formula; space group; method; remark; highest Γ-point phonon frequency [cm^-1]
Co4 Cu4 Ru1; I4/mmm; DFT (PBEsol); without LO-TO splitting; 284